DFT results

According to ωB97M-V/SMD//B3LYP-D4, the first transition state in the aqueous cleavage of the Ge-Ge bond of GeH2(OH)-GeH3 (a cluster model of germanium) by OH⁻ with N(CH3)4⁺ (3 further explicit waters, etchant at 1 mol/L, its parts already together, associative path; at this point: Ge-O forms and H transfer) has a Ge-Ge Wiberg bond order (bond to the leaving group) of 0.97, an IAO atomic charge at the Ge centre of 0.69 e, an IAO-derived partial atomic charge on the Ge being displaced of 0.24 e and a Wiberg bond index of the forming Ge–O bond of 0.14.
At the ωB97M-V/SMD//B3LYP-D4 level, the intermediate in the aqueous oxidation of the Ge-Ge bond of Ge(OH)2F-GeH3 (a cluster model of germanium) by HO2⁻ (3 further explicit waters, etchant at 1 mol/L, multistep oxidation; at this point: adduct) shows a Ge-Ge Wiberg bond order (bond to the leaving group) of 0.89, an IAO atomic charge at the Ge centre of 1.36 e and an IAO-derived partial atomic charge on the Ge being displaced of 0.23 e.
According to ωB97M-V/SMD//B3LYP-D4, the second transition structure in the aqueous cleavage of the germanium-germanium bond of Ge(OH)₂F-GeH₃ (a cluster model of germanium) by OH⁻ (3 further explicit waters, etchant at 1 mol/L, associative path; at this point: Ge-Ge breaks) has a Ge-Ge Wiberg bond order (bond to the leaving group) of 0.13, an IAO atomic charge at the Ge centre of 1.78 e and an IAO-derived partial atomic charge on the Ge being displaced of -0.34 e.